{"compound": "PtS3Se3Sn2", "space_group": "P3m1", "method": "rVV10", "incompressibility [GPa]": 41}
{"compound": "LiMoTiZr", "space_group": "F-43m", "method": "PET-MAD-S 1.6 (machine-learned potential)", "incompressibility [GPa]": 110}
{"compound": "cadmium diarsenide", "space_group": "I4122", "system": "at 3 GPa", "method": "PBEsol", "incompressibility [GPa]": 60}
{"compound": "Al3CdGaO8Zn", "space_group": "P-1", "method": "MACE-MPA-0 (machine-learned potential)", "incompressibility [GPa]": 183}
{"compound": "Ge5Ni2SiSr2", "space_group": "Amm2", "method": "MACE-MPA-0 (machine-learned potential)", "incompressibility [GPa]": 75}
{"compound": "C2LiLuO6", "space_group": "R-3", "method": "PBEsol", "incompressibility [GPa]": 61}
{"compound": "Al2In3SbSe6", "space_group": "C2/m", "method": "PBEsol", "incompressibility [GPa]": 49}
{"compound": "AgCsO2Rb4Te", "space_group": "P4/mmm", "method": "MACE-MPA-0 (machine-learned potential)", "incompressibility [GPa]": 18}
{"compound": "MgNi2Zn3", "space_group": "P6/mmm", "method": "PET-OMat-S (machine-learned potential)", "incompressibility [GPa]": 98}
{"compound": "Ag2AlLa3", "space_group": "P-3m1", "method": "PBEsol", "incompressibility [GPa]": 55}
{"compound": "Ge4NiPt3Zr4", "space_group": "R3m", "method": "PET-OMat-S (machine-learned potential)", "incompressibility [GPa]": 142}
{"compound": "Nb6TaZn", "space_group": "Pm-3", "method": "MACE-MPA-0 (machine-learned potential)", "incompressibility [GPa]": 150}
{"compound": "Ir5PTi", "space_group": "P4/mmm", "method": "HSE06", "incompressibility [GPa]": 323}
{"compound": "AlHf4N2Zn", "space_group": "P-6m2", "method": "PBEsol", "incompressibility [GPa]": 160}
{"compound": "Ag2BaSb2Sr", "space_group": "P-3m1", "method": "r2SCAN", "incompressibility [GPa]": 45}
{"compound": "Hf2S8TiZr", "space_group": "Pm", "method": "PET-OMAD-S+D3(BJ) (machine-learned potential)", "incompressibility [GPa]": 47}
{"compound": "Zr3GeO8", "space_group": "P-43m", "method": "rigid-ion Morse (force field)", "incompressibility [GPa]": 256}
{"compound": "CoCuSn4", "space_group": "P4/mmm", "method": "PET-OMat-S (machine-learned potential)", "incompressibility [GPa]": 62}
{"compound": "Ba3CdMg3Pd3Zn2", "space_group": "Cm", "method": "MACE-MPA-0 (machine-learned potential)", "incompressibility [GPa]": 31}
{"compound": "AlGaHgSSeTe2", "space_group": "P1", "method": "SevenNet-l3i5+D3(BJ) (machine-learned potential)", "incompressibility [GPa]": 35}
{"compound": "BBrO3Pb2", "space_group": "P321", "method": "SevenNet-0 (machine-learned potential)", "incompressibility [GPa]": 28}
{"compound": "AgCu2Ru", "space_group": "P3m1", "method": "PBEsol", "incompressibility [GPa]": 185}
{"compound": "LaPdNiZn", "space_group": "R3m", "method": "HSE06", "incompressibility [GPa]": 81}
{"compound": "Be3Mg3Se4Te2", "space_group": "P3m1", "method": "PET-MAD-S 1.6 (machine-learned potential)", "incompressibility [GPa]": 50}
{"compound": "As2Ga5N2P", "space_group": "Cm", "method": "PET-OMat-S (machine-learned potential)", "incompressibility [GPa]": 88}
{"compound": "AgSnSr", "space_group": "Imm2", "method": "PBEsol", "incompressibility [GPa]": 50}
{"compound": "Co2P2SeS", "space_group": "P21", "method": "PBEsol", "incompressibility [GPa]": 168}
{"compound": "Ga2SnTe4", "space_group": "C2/m", "method": "r2SCAN", "remark": "doubtful: this method may have relaxed the cell to another structure than the given one", "incompressibility [GPa]": 20}
{"compound": "Al3In2Sb5", "space_group": "I-4m2", "method": "r2SCAN", "incompressibility [GPa]": 51}
{"compound": "Ag2PbSnCl6", "space_group": "R3", "method": "PBE0", "incompressibility [GPa]": 15}
{"compound": "Al4InPtY", "space_group": "P4/mmm", "method": "SevenNet-l3i5 (machine-learned potential)", "incompressibility [GPa]": 93}
{"compound": "AsF5K2", "space_group": "I4mm", "method": "LDA", "incompressibility [GPa]": 27}